Computed values

| crystal | system | functional | remark | ¹⁷O quadrupolar coupling constant C_Q [MHz] | EFG asymmetry parameter η |
|---|---|---|---|---|---|
| a-InGaZnO₄ (cooling rate 3 K/ps) | O atom (bonded to 2 In, 1 Ga and 1 Zn; 3.61 Å from the defect) at interstitial H (charge -1; as a hydroxyl; nearest metals Ga at 2.4 Å, Ga at 2.5 Å, Zn at 2.5 Å, Ga at 2.8 Å and In at 2.8 Å) | DFT (r2SCAN) | such values missed their lab check; a learned potential made the glass; the structure isn't a minimum in HSE06; metals trap two of the electrons, and in HSE06 such forms are almost never as stable as charge +1; includes a lasting rearrangement of the glass | -1.70 | 0.75 |